HSE06 ΔSCF on r2SCAN+rVV10 geometries gives a C atom (bonded to 3 H and Al; C-Al 2.01 Å; one of 2 alike) of intact adsorbed AlMe3 on NH2/NH-terminated β-Si3N4(10-10) with 4.5 NH2 nm⁻² and 4.5 NH nm⁻² (adsorbed at a surface density of 0.76 × 10¹⁴ per cm²) (remark: not checked against measurements) a C 1s XPS chemical shift vs. gas-phase Al(CH3)3 (its C bonded to 3 H and Al) of -2.03 eV.
rev-vdW-DF2//r2SCAN+rVV10 predicts that GeH4 adsorbed on fluorinated rutile TiO2(110), with 5.2 terminal F and 5.2 bridging F per nm² (coverage 0.87 per nm², intact) (remark: not checked against measurements; depends on the slab's thickness; the surface is metastable, as it has a lower form; at best metastable, as a reacted form is lower in r2SCAN+rVV10) has an adsorption energy E_ads (negative = exothermic) of -0.15 eV.
r2SCAN predicts that an O atom (bonded to 3 In and 1 Zn; 2.51 Å from the defect) at interstitial H (charge -1; as H on metal; nearest metals Zn at 1.7 Å, In at 2.1 Å, In at 2.2 Å, In at 3.0 Å and In at 3.0 Å) in amorphous indium-zinc oxide (2:1 In:Zn) (remark: such values missed their lab check; a learned potential made the glass; usually not the lowest form at this charge) has a ¹⁷O quadrupole coupling C_Q (eQV_zz/h) of -1.81 MHz and a quadrupolar asymmetry of 0.65.
PBEsol gives cleavage through a sheet of Hf on Co sites in the (0001) plane of Co [P63/mmc] (4.78 Hf per nm² or 1 per 4 primitive cells of the plane, neutral cell, cut between atomic planes 1.98 Å apart) (remark: not checked against measurements) a change in work of separation per Hf solute atom vs. the undoped crystal, without surface relaxation of -0.30 eV, an ideal cleavage strength (rigid separation) of 33.5 GPa and a relative change in cohesive strength (peak traction) vs. the pure crystal of -7.7 %.
PBEsol gives a 3-atom Bi cluster on W(110), with half a layer of O in threefold hollows (2×1) (unreacted with the surface) (remark: the same calculation in r2SCAN+rVV10 missed its lab check) a heaped or upright minus flat-lying energy difference of 1.68 eV.
LAK on r2SCAN geometries gives a Zn atom (with a share of the trapped electrons; neighbours O at 1.93, 1.97 and 2.16 Å; nearest metal Zn at 2.38 Å; 1.95 Å from the defect) at an O vacancy (charge 0; the missing O was bonded to 5 Zn; nearest metals Zn at 1.9 Å, Zn at 2.0 Å, Zn at 2.1 Å, Zn at 2.4 Å and Zn at 2.6 Å) in amorphous gallium-zinc oxide (1:5 Ga:Zn) (remark: such values missed their lab check; a learned potential made the glass) a C_Q (e²qQ/h) of ⁶⁷Zn of 23.4 MHz and a quadrupolar asymmetry of 0.47.
optB88-vdW//rev-vdW-DF2 gives the reaction Ni(CH3CH(CH3)NCHCHNC(CH3)CH3)(iPr-dad)* → Ni(iPr-dad)* + CH3CH(CH3)NCHCHNC(CH3)CH3* on Ni/Si-terminated NiSi(010) (axes b < a < c) (iPr-dad: 1,4-diisopropyl-1,4-diazabutadiene) (remark: this method puts whole depositions too far uphill; the surface itself rearranges) a ΔE_rxn (species adsorbed separately) of -1.77 eV.
TASK gives a Si vacancy near the interface of SiO2 on relaxed Si0.25Ge0.75(001) (2.4 Å into the Si0.25Ge0.75 from interface 1, at a site bonded to 2 Ge + 2 Si) (remark: one site in one model; includes a wider rearrangement of the stack; not converged with the cell's size; the same calculation in HSE06 missed its lab check) a U_eff (q = -1) of 0.45 eV.
r2SCAN+rVV10 predicts that the reaction SiH2Cl2(g) → SiH2Cl* + Cl* (dissociative adsorption; SiH2Cl goes to the N atom and Cl to the In atom) at two bonded surface atoms (bare In and bare N) on clean (10-10) surface of InN (surface cell area 1.61 nm²) (remark: this method missed its lab check on barriers; a lower path may exist; no saddle was found) has an activation barrier from the start of the path of 0.00 eV.
PBEsol on rescaled r2SCAN geometries predicts that a free-standing 2.94 nm thick (0001) film of Ta2N [P-3m1] (18 atomic layers, both faces Ta-terminated and cut 1.26 Å above the next N layer, 300 K, current along [11-20]) (remark: not checked against measurements) has a ballistic conductance per width G/W at -0.2 eV relative to the Fermi level of 24.3 G₀/nm, a ballistic conductance per width G/W at -0.1 eV relative to the Fermi level of 21.3 G₀/nm, a ballistic conductance per width G/W at +0.1 eV relative to the Fermi level of 22.0 G₀/nm and a ballistic conductance per width G/W at +0.2 eV relative to the Fermi level of 22.5 G₀/nm.
G0W0@ωB97X-D3(BJ)//ωB97X-D3(BJ) gives gaseous MoF5(NCO) (name: pentafluoro(isocyanato)molybdenum) (remark: not checked against measurements) an EB of occupied level 1 (numbered from the HOMO, degenerate levels grouped) of 12.6 eV, an EB of occupied level 2 (numbered from the HOMO, degenerate levels grouped) of 15.0 eV, an EB of occupied level 3 (numbered from the HOMO, degenerate levels grouped) of 15.5 eV, an EB of occupied level 4 (numbered from the HOMO, degenerate levels grouped) of 16.1 eV, an EB of occupied level 5 (numbered from the HOMO, degenerate levels grouped) of 16.5 eV and an EB of occupied level 6 (numbered from the HOMO, degenerate levels grouped) of 17.1 eV.
HSE06 predicts that the complex formed by N substituting for O and N substituting for O in hexagonal germanium dioxide (charge +1, spin 1/2, about C1 symmetry, nucleus: O with 2 Ge at 1.73 to 1.74 Å, 3.84 Å from the atom with the most spin) has an isotropic ¹⁷O hyperfine constant A_iso of -2.35 MHz, a ¹⁷O dipolar hyperfine coupling T (A∥ = a_iso + 2T) of -2.87 MHz, a ¹⁷O CQ of -7.79 MHz, a η_EFG of 0.63, a N↑ − N↓ in the atom's Voronoi cell of 0.015 electrons and a local p-channel spin population (PAW-sphere projection) of 0.013 electrons.
PBEsol predicts that the band of the rock of CH3 bonded to Si (the highest in wavenumber of 3 such; 3 modes per cell) at the reacting site after the step O-H* + SiMe3(NMe2) → O-SiMe3* + HNMe2 on hydroxylated alpha-Al2O3 (1-102) carrying 4.1 × 10¹⁴ terminal and 4.1 × 10¹⁴ bridging OH per cm² (1.2 nm² supercell) (remark: such values missed their lab check in r2SCAN+rVV10; the product may have lower forms) has a mean harmonic wavenumber weighted by IR intensity of 827 cm^-1.
r2SCAN+rVV10 predicts that a wurtzite Al0.67Sc0.33N(0001) capacitor with short-circuited Mo(110) electrodes (8 cation planes thick, ordered alloy with zigzag chains of the rarer cation, bcc Mo strained to fit the film, abrupt single-domain model, with 1 N removed and 1 O added for each outermost cation at its top interface) (remark: not checked against measurements) has a polarisation-induced change in mean electron barrier Δφn (both interfaces, up state minus down state) of -0.34 eV, an energy difference between the two polarisation directions (upward minus downward) of -0.76 J/m2 and a top-electrode voltage needed to cancel the built-in energy bias between the two polarities, to first order of 0.35 V.
PBEsol (partly with r2SCAN force constants) + T-matrix and Boltzmann transport gives Ta in an interstitial position in zinc-blende boron phosphide (1E20 defects/cc, defect charge +1, free-carrier scattering off) (remark: the same calculation in r2SCAN missed its lab check on dopants that give free carriers; from a small supercell, whose images affect the defect strongly) a κL at 200 K of 105 W/(m K), a κL at 400 K of 62.0 W/(m K) and a κL at 600 K of 49.0 W/(m K).
r2SCAN gives an As vacancy near the interface of Al2O3 on In0.5Ga0.5As(110) (7.1 Å into the In0.5Ga0.5As from interface 1, the upper (110) face of In0.5Ga0.5As against Al2O3, at a site bonded to 2 Ga + 2 In, Fermi level at the VBM of In0.5Ga0.5As, against grey As) (remark: one site in one model; includes a wider rearrangement of the stack; not checked against measurements) an E_form(q = -2) of 3.91 eV and an E_form(q = -3) of 4.69 eV.